DFT results

According to r2SCAN+rVV10, TiMnTe₄ (space group C2/m) has a V/N of 27 Å3/atom.

At the PET-OMat-S+D3(BJ) (machine-learned potential) level, CSe2 (space group P42/mnm) (started as P41212) shows a V/N of 30 Å3/atom.